Computed values

| compound | symmetry | case | method | remark | result |
|---|---|---|---|---|---|
| clean rutile TiO2(110) surface | - | etch step *OH + *OH → *O + H2O(g) (H2O forming from OH and a neighbouring OH; once the site has reacted with 2 HCl), 1.15 nm² surface cell | r2SCAN+rVV10 | not checked against measurements; a better way to the gas may need less; sensitive to the slab's thickness; the initial surface may have a lower form | overall barrier including desorption (largest rise from any state to a later one) 2.28 eV |
| zinc-blende AlAs | F-43m, #216 | O at the As position complexed with O at the As position (O_{As}–O_{As}), charge +2, C2v symmetry, local vibrational mode: the 6th highest of 10 found about its light atoms, in a phonon gap | r²SCAN | further local modes may be missing | fraction of the mode's kinetic energy on one Al atom 1.90 Å from the defect O atom 0.06; fractional contribution to the mode's kinetic energy from the 3rd largest contributor of 4 aluminum atoms 1.94 Å from the defect's oxygen 0.05; mode kinetic energy fraction on the 4th largest contributor of the 4 Al neighbours 1.94 Å from the defect's O 0.05; mode KE fraction on one nearby As 0.02 |
| bixbyite In2O3 | - | Ir at the In position (Ir_{In}), charge +3, spin 3/2, on the In site with 6 O at a mean 2.18 Å, about S6 symmetry, nucleus: In with 6 O at 2.11 to 2.27 Å, 3.88 Å from the atom with the most spin, mean of 6 alike | r2SCAN on HSE06 geometries | the isotropic part lacks core polarization | indium-115 isotropic HFC constant -6.28 MHz; ¹¹⁵In anisotropic HF coupling A_aniso (A∥ = A_iso + 2A_aniso) 0.58 MHz |
| wurtzite GaN | - | Zn at the Ga position complexed with Mg at the Ga position (Zn_{Ga}–Mg_{Ga}), spin-1/2 center with charge -1 and roughly C1 symmetry | HSE | - | total gallium spin population -0.02 electrons; total magnesium spin population 0.01 electrons; total nitrogen spin population 0.96 electrons; total zinc spin population 0.04 electrons |
| In_W in a-Ta40W35Si25 | - | mean value over the sites sampled | PBEsol on r2SCAN geometries | not checked against measurements; a learned potential made the glass; only 2 sites gave a value | E_sub with μ_In and μ_W set to the bulk elements 1.26 eV |
| (001)-(2×1) surface of Ge, clean away from the reaction site | - | reaction CH2* → CH* + H* (decomposition of an adsorbed fragment; the group's H moves to a surface Ge atom that is two bonds from its site) bridging the two atoms of one dimer (Ge and Ge), 2.56 nm² surface cell | HSE06-D3(BJ)//r2SCAN+rVV10 | r2SCAN+rVV10 missed its lab check on barriers; other bonds change too; the surface rearranged as it relaxed | energy barrier measured from the start of the path 2.74 eV; reverse activation energy 1.07 eV |
| alpha-Al2O3 | R-3c, #167 | vacant O site complexed with C at the Al position (Va_{O}–C_{Al}), total magnetic moment 0 μB for q = +3 and 1 μB for q = +2, metastable configuration at q = +3 | DD-r2SCAN | one charge is never the lowest (negative U); such values missed their lab check | vertical luminescence energy for conduction-band electron capture, initial defect charge +3 3.35 eV; vertical excitation energy from the defect level to the CBM, initial charge state +2 8.46 eV; vertical emission energy for radiative capture of a hole by the defect in charge state +2 1.69 eV; vertical optical transition energy for hole ionization at q = +3 6.80 eV |
| NbBr5* → NbBr4* + Br* on Si-terminated NbSi2(10-12) with 13.7 Si/nm² preadsorbed | - | surface cell area 1.53 nm² | r2SCAN+rVV10//rev-vdW-DF2 | the same calculation in rev-vdW-DF2 missed its lab check on clean surfaces' barriers; the layer has a lower arrangement that the search missed; the barrier may be too high, as the path starts above the reactants' lowest state; the surface itself rearranges; the clean surface was searched harder than the layer | transition-state destabilization relative to the clean surface, both energies referenced to the gas (positive = less stable) 1.27 eV |
| ZB GaN containing 4.17% beryllium and 4.17% titanium (cation basis) | - | relaxed lattice parameters and positions (zero stress), one Ga44Be2Ti2N48 SQS, no configurational averaging | HSE06 on r2SCAN+rVV10 geometries | not checked against measurements | ΔE relative to wurtzite 26.9 meV per formula unit |
| AlP (F-43m) with C on 3.12% of the Al sites (7.6×10²⁰ cm⁻³) | - | periodic array of neutral dopants, at the undoped r2SCAN lattice | r²SCAN | not checked against measurements | mean stress-free linear lattice strain -0.581 %; (Δa/a)/N_dopant -7.64 Å3; calculated strain-induced band-gap shift (dopant lattice strain only) -0.031 eV |
| the aqueous oxidation of the Si-Sn bond of SiH3-SnH3 (a cluster model of SiGeSn) by peracetic acid | - | 3 further explicit waters, etchant at 1 mol/L, multistep oxidation | ωB97M-V/C-PCM//B3LYP-D4 | this method missed its lab check | G_rel of the reactant complex (RC) at 25 °C, with the infinitely separated reactants set to zero 34.5 kJ mol⁻¹; Gibbs free energy of the intermediate (adduct) relative to the separated reactants at 25 °C 91.0 kJ mol⁻¹; Gibbs energy at 25 °C of the 2nd TS (forming bond Sn–O, breaking bonds Si–Sn and O–O, one hydrogen transfer) minus that of the separated reactants 110.4 kJ mol⁻¹; free energy of the product complex with respect to the isolated reactants at 25 °C -392.7 kJ mol⁻¹ |
| a shorted capacitor of polar (Pca21) Hf0.5Zr0.5O2 (111) between Rh(111) electrodes | - | 6 cation planes thick, ordered alloy, fcc Rh strained to fit the film, abrupt single-domain model, polarization counted from cubic fluorite, with 1/2 O removed and 1/2 N added for each outermost cation at its top interface, polarized toward the top interface | RPBE on r2SCAN+rVV10 geometries | the same calculation in HSE06 missed its lab check | electron barrier height for polarization directed away from the interface 1.79 eV; φBn at the interface where P points from the film into the electrode 1.55 eV; p-type SBH (polarization away from the interface) 2.34 eV; hole barrier Φh at the interface with positive bound polarization charge 2.59 eV |
| O dangling bond (backed by one Si) with added CH3 near the interface of SiO2 on Si(001) (model 2) | - | z = 3.8 Å into amorphous SiO2, with z = 0 at interface 2 | HISS | one site in one model; the site was built around H, so may be tight; a lower structure may be missing; not checked against measurements | BE relative to a free CH3 radical (positive = bound), charge state 0 initial and final 3.50 eV |
| H-covered Ge(001)-2×1 | - | reaction GeH4(g) + H* → GeH3* + H2(g) (exchange with a surface group; the molecule's Ge atom gives one of its own H atoms to the leaving group, and takes the surface's) at a surface Sn atom next to Ge, 2.56 nm² cell | RPBE//r2SCAN+rVV10 | not checked against measurements | barrier height referenced to the adsorbed state 1.99 eV; apparent barrier referenced to separated reactants 2.17 eV; overall energy barrier including desorption (largest rise from any state to a later one) 2.17 eV |
| amorphous In-Ga-Zn oxide (In:Ga:Zn = 1:2:1) | - | O atom (bonded to 2 In and 1 Ga; 3.45 Å from the defect) at an O vacancy with two H 2.2 and 4.7 Å away (charge +2; as one H on metal and a hydroxyl; the missing O was bonded to 2 In, 1 Ga and 1 Zn; the metals nearest to the vacant site are Zn at 2.0 Å, Ga at 2.1 Å, In at 2.5 Å, In at 2.9 Å and Ga at 3.2 Å) | LAK on r2SCAN geometries | such values missed their lab check; a learned potential made the glass | ¹⁷O quadrupole coupling constant (C_Q) 4.53 MHz |
| Ta_W in a-W64B20N16 | - | mean value over the sites sampled | r²SCAN | a learned potential made the glass | QB(Ta) 1.30 e; volume of the Bader basin of Ta 12.6 Å3; Ta magmom 0 Bohr magnetons; shortest interatomic distance from Ta 2.11 Å |
| Co/Cu(100) (single Co adatom, 0.25 ML Cl) | - | - | r2SCAN+rVV10 | the added element's arrangement is assumed | shortest interatomic distance to Cl at the top of the lowest hopping barrier 2.20 Å; zTS − z_top(clean) for the lowest-barrier hop 0.25 Å; Bader charge at the saddle point of the lowest-barrier hop 0.71 e; unsigned Hirshfeld spin moment of the adatom in the transition state for the easiest hop 1.97 Bohr magnetons |
| bare In0.5Ga0.5As(110) | - | C atom (bonded to 3 H and C) of intact adsorbed EtSH, coverage 0.69 per nm² | r2SCAN+rVV10 | the alloy is an ordered stand-in | r(C-H) 1.09 Å; internuclear distance of the carbon-carbon bond 1.51 Å; height along the surface normal, measured from the adsorbate-free slab's topmost heavy atom 3.2 Å |
| amorphous In-Ga-Zn oxide (In:Ga:Zn = 4:1:1) | - | In atom (bonded to 6 O at 2.12 to 2.29 Å), defect-free, quenched sample 7 | r2SCAN with semicore states | such values missed their lab check, which had only other elements; a learned potential made the glass | C_Q(¹¹⁵In) -195 MHz |
| 4H-SiC(0001) slab with one OH adsorbed on every first-layer Si atom | - | band of the Si-O stretch of OH bonded to Hf and Si (2 modes per cell) at the reacting site after the step O-H* + HfCl4 → O-HfCl3* + HCl, cell area 1.0 nm² | GGA-PBEsol | not checked against measurements; an idealized termination; the product may have lower forms; rough, from few k-points | IR intensity per cell summed over both in-plane directions 42 km/mol |
| amorphous In-Ga-Zn oxide (In:Ga:Zn = 1:3:6) | - | O atom (bonded to 1 Ga and 3 Zn; 2.86 Å from the defect) at an O vacancy holding one H (charge +1; as H on metal; the missing O was bonded to 2 Ga and 1 Zn; nearest metals Ga at 1.8 Å, Ga at 1.8 Å, Zn at 2.6 Å, Zn at 3.2 Å and Ga at 3.4 Å) | r²SCAN | not checked against measurements; a learned potential made the glass; without the cell's charged background, about 0.2 eV higher per unit of positive charge; with the core hole its sign may differ | initial-state O 1s binding energy relative to the average for oxygen in the defect-free film 0.57 eV; initial-state chemical shift of the O 1s XPS binding energy from the same atom's defect-free value 0.18 eV |
| h-BN | P6_3/mmc, #194 | Si at the B position complexed with Al at the B position (Si_{B}–Al_{B}), at the measured lattice, charge 0, spin 1/2, about C1 symmetry, nucleus: N with 2 B at 1.42 to 1.44 Å and 1 Si at 1.70 Å, 1.7 Å from the atom with the most spin | DD-PBE0 on HSE06 geometries | - | ¹⁴N isotropic hyperfine coupling constant 20.8 MHz; ¹⁴N dipolar HFCC A_dip (A∥ = A_iso + 2A_dip) 2.75 MHz; ¹⁴N quadrupole coupling constant e²qQ/h -1.01 MHz; N↑ − N↓ in the atom's Voronoi cell 0.051 electrons |
| Cl migration in bulk Rh | - | - | GGA-PBEsol | the same calculation in r2SCAN missed its lab check | Qd, including any defect formation 3.18 eV |
| antipolar orthorhombic (Pbca) ZrO2 with uncompensated vacancies on 1.56% of the O sites | - | clamped to the polar phase's (001) plane at 0% biaxial strain, in its own lowest orientation, Zr32O63 cell | GGA-PBEsol | not checked against measurements | energy relative to the polar o-phase (Pca2_1) film -12.6 meV per formula unit |